First-principles data

amorphous SiO2 with a surface F density of 4.1 nm⁻², reaction F* + RuO4 → RuO4F* (bound by one of its O in the place of that F), 1.45 nm² of surface per supercell
functional: ωB97M-V//r2SCAN+rVV10
remark: r2SCAN+rVV10 missed its lab check on barriers; its electronic state is in doubt; one patch of a glass that a learned potential made; the saddle may be that of another motion; the slab has a lower form
reaction barrier from the adsorbed state: 1.67 eV
E_TS relative to the separated reactants: 1.17 eV